Calculated properties

ZnAg2Sc in Fm-3m by PBEsol => average DOS within approximately ±0.2 eV of the Fermi level 0.598 states/eV per atom, average electron speed at the Fermi level 5.281 10⁵ m/s, shear modulus (VRH average) 23.92 GPa, VRH Young's modulus 66.59 GPa, elastic stiffness constant C11 113.9 GPa, elastic stiffness constant C12 97.11 GPa
GaLuY2O in P4/mmm, P = 15 GPa by HSE06 => average DOS within approximately ±0.2 eV of the Fermi level 0.413 states/eV per atom
Ga5P2As2Sb in R3m, at 6 GPa by HSE06 => theoretical minimum vertical band gap 0.795 eV
In4BAs5 in I-4 by PBEsol => minimum optical phonon frequency ω_min at the Γ point (imaginary modes negative) 63.60 1/cm
AgCsPo in P4/nmm by r²SCAN+SOC => V/N 38.9 Å3/atom
Al2LaC2 in P-3m1 by r²SCAN => out-of-plane (c-axis) ρλ product 159.5 10⁻¹⁶ Ω m²
NbSc2LiO6 in R3 by r²SCAN => theoretical electronic band gap 4.27 eV
ordered PrZnAl2Si0.5Ge0.5 in Amm2 by PBEsol+SOC => average DOS within approximately ±0.2 eV of the Fermi level 1.597 states/eV per atom, maximum local spin moment 1.978 μB, largest single-atom μ_orb (magnitude) 1.592 μB
ordered Sn0.25Ge0.75 in P-4m2, +0.5% isotropic strain within the (001) plane by TPSS => V/N 26.8 Å3/atom
SnAu2Cd in Pm by rMS-RPBEl (remark: doubtful: it includes the strain energy of another functional's geometry) => formation energy from the elements -0.18 eV per atom
Mg2Ge2PBi3 in C2 by AM05 => V/N 31.1 Å3/atom
B20 ruthenium monosilicide, +3% strain applied along the [001] axis by r²SCAN => V/N 13.1 Å3/atom
GaPdCaGe in R3m by PBEsol => formation energy from the elements -0.62 eV per atom
Cd4SeO3 in P-43m by PBEsol+D3 => mixing enthalpy with respect to F-43m CdSe and F-43m CdO 57.68 meV per atom
AlZnLa in C2/m by r²SCAN => electron-phonon mass enhancement parameter λ 0.686, electron mean free path at 300 K 3.047 nm
ordered Cd0.5Zn0.5Te in Cm by PET-OMat-S (machine-learned potential) => formation energy from the elements -0.46 eV per atom
MnMoN2 in P63/mmc by r²SCAN (remark: not the ground state) => maximum local spin moment 4.218 μB
InMnO3 in P63/mmc, at 3 GPa by r²SCAN => V/N 11.5 Å3/atom
Ga3AuCa2 in Cm, -1.6% strain applied along the [001] axis by HSE06 => theoretical electronic band gap 0.00 eV
RuSrTeO6 in P312, -0.8% strain applied along the [0001] axis by r²SCAN => minimum optical phonon frequency ω_min at the Γ point (imaginary modes negative) 126.4 1/cm
AuTlI3Br in Cc by HSE06 (remark: doubtful: it includes the strain energy of another functional's geometry) => mixing enthalpy with respect to C2/m AuTlBr4 and C2/m AuTlI4 -0.360 meV per atom
Al3Sc2La in P4/mmm by r²SCAN => V/N 21.9 Å3/atom
Sc2GaN3 in I4/mmm, +2% biaxial strain in the (001) plane by HSE06 => theoretical electronic band gap 1.52 eV
MoTi2 in Cmcm by r²SCAN => mass density 6.472 g/cc, mean NN distance 2.562 Å, unit-cell parameter a 3.213 Å, lattice constant b 13.03 Å, lattice parameter c 4.701 Å, Ti-site bond length averaged over the 14 nearest neighbours 2.973 Å